Calculated properties

1. CaMg2Pt3 [No. 123]: PET-OMat-S (machine-learned potential) ΔHf -0.82 eV per atom
2. TiSTe [P3m1]: HSE06 hybrid DFT calculated E_gap 0.00 eV
3. Ba2NF [R-3m], at 6 GPa: DFT-LDA volume per atom 19.9 Å³/atom
4. Cs2Rb2OI2 [No. 139]: r2SCAN+D3(BJ)-ATM ΔHf -1.65 eV per atom
5. Pd5Ag3 [No. 65]: EAM (force field) volume per atom 15.4 Å³/atom
6. Rb4CdP2 [No. 166]: HSEsol calculated E_gap 1.25 eV
7. Hf2Ge [No. 140], uniaxial [110] strain of -1%: DFT-LDA DOS near EF (about ±0.2 eV) 0.410 states/eV per atom, strain energy 1.357 meV/atom, axial stress under uniaxial loading (tensile positive) -2.293 GPa
8. MgHgZn2Se4 [No. 115], (001) plane strained biaxially by -4.5%: PET-OMat-S (machine-learned potential) lowest optical phonon frequency at Γ (imaginary shown as negative) 26.08 cm-1